Computed values

HSE06 hybrid DFT run on Cr(NH3)4ICl2 (space group C2/m) finished: calculated E_gap = 4.1 eV
HSE06 hybrid DFT run on Ag3CoBr2Cl6 (space group P-1) finished: calculated E_gap = 0.1 eV
r2SCAN meta-GGA run on Mg17MnAl11 (space group Cm) finished: calculated E_gap = 0.0 eV
r2SCAN meta-GGA run on BiInF6 (space group R-3) finished: calculated E_gap = 4.8 eV
r2SCAN+rVV10 run on LiAc6Si2S14 (space group P3) finished: calculated E_gap = 0.0 eV
r2SCAN+rVV10 run on C11H20N2O (space group P21) finished: calculated E_gap = 4.9 eV
HSE06 hybrid DFT run on RhV2S4 (space group C2/m) finished: calculated E_gap = 0.0 eV
HSE06 hybrid DFT run on NaTl2CeI6 (space group R3) finished: calculated E_gap = 3.9 eV
HSE06 hybrid DFT run on ordered Na0.375Li0.625Cl (space group R-3m) finished: calculated E_gap = 7.1 eV
r2SCAN meta-GGA run on LaRuZn3 (space group P21/m) finished: calculated E_gap = 0.0 eV
HSE06 hybrid DFT run on SrNi4GeP2 (space group P4/mmm) finished: calculated E_gap = 0.0 eV
HSE06 hybrid DFT run on RbTbO2 (space group R-3m) (remark: 4f levels left out) finished: calculated E_gap = 5.0 eV
HSE06 hybrid DFT run on AgNiPtO4 (space group Imma) finished: calculated E_gap = 0.4 eV
HSE06 hybrid DFT run on Cs2MgI3Br (space group Immm) finished: calculated E_gap = 3.9 eV
r2SCAN meta-GGA run on BaSr3Ca2 (space group P4/mmm) finished: calculated E_gap = 0.0 eV
HSE06 hybrid DFT run on Y6SeS5 (space group C2/m) finished: calculated E_gap = 0.0 eV
HSE06 hybrid DFT run on Sc3(SeO3)4F (space group P63) finished: calculated E_gap = 5.8 eV
r2SCAN meta-GGA run on marcasite-type FeSe2 (space group Pnnm) finished: calculated E_gap = 0.8 eV; vs experiment: band gap 0.9 eV
r2SCAN meta-GGA run on tychite (Na6Mg2(CO3)4(SO4)) finished: calculated E_gap = 5.3 eV
HSE06 hybrid DFT run on Rb2CuMgF6 (space group P4/mmm) finished: calculated E_gap = 2.4 eV
HSE06 hybrid DFT run on LiSr2YTe4 (space group P2/m) finished: calculated E_gap = 1.5 eV
HSE06 hybrid DFT run on Rb2Pu2O5 (space group P4/mmm) finished: calculated E_gap = 2.3 eV
HSE06 hybrid DFT run on V2Cr4Si5 (space group Ibam) finished: calculated E_gap = 0.0 eV
HSE06 hybrid DFT run on CaHfN2 (space group R-3m) finished: calculated E_gap = 1.5 eV